Task: estimate the r2SCAN meta-GGA result for intermetallic Sc3Pd3In2Sn (No. 38).
Answer: DOS at E_F 0.45 per eV per atom

Q: What does r2SCAN meta-GGA give for lanthanum germanide (La3Ge4) (No. 63)?
A: The DOS at E_F is 0.42 per eV per atom.

Task: estimate the r2SCAN meta-GGA result for intermetallic SrMgPd (No. 189).
Answer: DOS at E_F 0.36 per eV per atom

Q: What does r2SCAN+rVV10 give for cesium indium hydride (Cs3In2H4) (No. 15)?
A: The DOS at E_F is 0.18 per eV per atom.

Task: estimate the r2SCAN meta-GGA result for zirconium palladium phosphide (Zr3Pd4P4) (No. 6).
Answer: DOS at E_F 0.11 per eV per atom

Q: What does r2SCAN meta-GGA give for intermetallic Pd9InGa2 (No. 123)?
A: The DOS at E_F is 0.78 per eV per atom.

Q: What does r2SCAN meta-GGA give for Ba(O2)3 (No. 61)?
A: The DOS at E_F is 0.099 per eV per atom.

Q: What does r2SCAN meta-GGA give for lanthanum manganese antimonide (LaMn4Sb12) (No. 204)?
A: The DOS at E_F is 0.40 per eV per atom.

Q: What does r2SCAN meta-GGA give for intermetallic Pd3Au2In4 (No. 12)?
A: The DOS at E_F is 0.28 per eV per atom.

Q: What does r2SCAN meta-GGA give for lanthanum cobalt antimonide (La6Co13Sb) (No. 140)?
A: The DOS at E_F is 0.70 per eV per atom.

Task: estimate the r2SCAN meta-GGA result for intermetallic RuIr2 (No. 139).
Answer: DOS at E_F 0.81 per eV per atom

Q: What does r2SCAN meta-GGA give for Ca11Ga7 (Fm-3m)?
A: The DOS at E_F is 0.48 per eV per atom.

Q: What does r2SCAN meta-GGA give for intermetallic Ti2RhAuAl2 (No. 187)?
A: The DOS at E_F is 0.47 per eV per atom.

Task: estimate the r2SCAN meta-GGA result for La2Ni3ZnGe4 (P-4m2).
Answer: DOS at E_F 0.43 per eV per atom

Task: estimate the r2SCAN meta-GGA result for intermetallic NbPtCu (No. 187).
Answer: DOS at E_F 0.65 per eV per atom

Task: estimate the r2SCAN meta-GGA result for YAu4Zn2Al (R-3m).
Answer: DOS at E_F 0.31 per eV per atom